DFT results

## ordered In1.5Al0.5O3 (No. 155), R3 order with 38% unlike pairs
DFT (PBEsol) results
ΔE relative to the R3 ordered structure (50% unlike pairs): 3.914 meV/atom

## SnSb2O6 (R3), R3 order with 35% unlike pairs
SevenNet-0 (machine-learned potential) results
ΔE relative to the R3 ordered structure (50% unlike pairs): -4.970 meV/atom

## InAl3O6 (R-3), R-3 order with 50% unlike pairs
DFT (PBE) results
ΔE relative to the R3 ordered structure (50% unlike pairs): 22.97 meV/atom

## ScGa3O6 (No. 155)
DFT (PBE) results
remark: doubtful: it includes the strain energy of another functional's geometry
ΔE relative to the R3 ordered structure (50% unlike pairs): -0.273 meV/atom